At the rev-vdW-DF2 level, the SiF(CH3)3* fragmentation step giving SiF(CH3)2* + CH3* on an Pt(111) slab (remark: not checked against measurements) shows a reaction energy (each species adsorbed separately) of -1.01 eV.
At the PBEsol on HSE06 geometries level, an O vacancy (charge +2; 0.1 Å into the amorphous HfO2 from the SiO2/HfO2 interface nearest the channel's upper face; nearest its centre are O at 0.7 Å, Hf at 2.2 Å and Hf at 2.3 Å) in a stack of HfO2/SiO2/(001) Si heterostructure (remark: atoms' shifts narrowly missed their lab check; one small model of the interface; includes a wider rearrangement of the stack; atoms move off their sites) shows an initial-state O 1s binding-energy shift caused by the defect (one atom 2.7 Å from the defect's centre) of 0.25 eV, an initial-state O 1s binding-energy shift caused by the defect (one atom 2.8 Å from the defect's centre) of 0.69 eV, an initial-state O 1s binding-energy shift caused by the defect (one atom 2.9 Å from the defect's centre) of 0.53 eV, an initial-state O 1s binding-energy shift caused by the defect (one atom 3.0 Å from the defect's centre, the 3rd highest in value of 3 sorts there) of 0.28 eV, an initial-state O 1s binding-energy shift caused by the defect (mean over 2 atoms 3.0 Å from the defect's centre, the 2nd highest in value of 3 sorts there) of 0.42 eV and an initial-state O 1s binding-energy shift caused by the defect (one atom 3.0 Å from the defect's centre, the highest in value of 3 sorts there) of 0.61 eV.
At the HSE06 level, Ca on Ga's site next to interstitial Li in beta-Ga2O3 (C2/m) (in its lowest form at each charge) (remark: not checked against measurements) shows a transition level above valence band (+1/0) of 0.50 eV, a pressure coefficient of the transition level's height above the valence band (+1/0) of -6 meV/GPa and a pressure coefficient of the transition level's depth below the conduction band (+1/0) of 52 meV/GPa.
According to PBEsol, rock-salt AlN with 12.5% of the cations replaced by Ca and 4.17% of the N atoms removed for charge neutrality (zero pressure, one Al42Ca6N46 SQS) (remark: the same calculation in r2SCAN+rVV10 missed its lab check) has an energy relative to the wurtzite phase of 208.5 meV per formula unit.
According to ωB97M-V/SMD//B3LYP-D4 with 12 explicit outer waters, [MoO3Cl2(H2O)]²⁻(aq) + H⁺(aq) + e⁻ ⇌ [MoOCl2(OH)3]²⁻(aq) (remark: the method's mean absolute error on like measurements is 0.19 V) has a standard reduction potential vs SHE of 0.22 V.
According to RPBE on r2SCAN geometries, Cd solute in RuTi (Pm-3m) (element-rich limits at μi = μi(pure element) or where a vacancy formation energy reaches zero, other compounds neglected) (remark: the same calculation in r2SCAN missed its lab check; may not be converged with the cell's size; this route is in doubt) has an equilibrium activation energy of diffusion by Ti vacancies, from its most stable site (Ru-rich) of 4.51 eV and an equilibrium activation energy of diffusion by Ti vacancies, from its most stable site (Ti-rich) of 6.92 eV.
At the rev-vdW-DF2 on r2SCAN+rVV10 geometries level, one F atom on free-standing graphene with a six-atom hole (one ring) whose 6 rim atoms each carry one F (where it comes down on the surface) shows a net spin moment of 0.72 μB.
According to G0W0@ωB97X-D3(BJ)//ωB97X-D3(BJ), gaseous RuCp2 (name: bis(cyclopentadienyl)ruthenium) (remark: not checked against measurements) has a binding energy of occupied level 1 (counted from the highest, with levels of like energy grouped) of 7.4 eV, a binding energy of occupied level 2 (counted from the highest, with levels of like energy grouped) of 8.6 eV, a binding energy of occupied level 3 (counted from the highest, with levels of like energy grouped) of 10.1 eV, a binding energy of occupied level 4 (counted from the highest, with levels of like energy grouped) of 12.1 eV, a binding energy of occupied level 5 (counted from the highest, with levels of like energy grouped) of 13.0 eV and a binding energy of occupied level 6 (counted from the highest, with levels of like energy grouped) of 13.4 eV.